DFT results

Compound & Symmetry & Case & Functional & Lattice thermal conductivity along c at 300 K by the Boltzmann equation in r2SCAN [W/(m K)] \\
\hline
ordered Ga$_{0.2}$Al$_{0.8}$As & I$\bar{4}$, tetragonal & temperature: 300 & DFT (r2SCAN) & 44.61 \\
Al$_4$CdP$_4$S & R3m, rhombohedral & temperature: 300 & DFT (r2SCAN) & 7.03 \\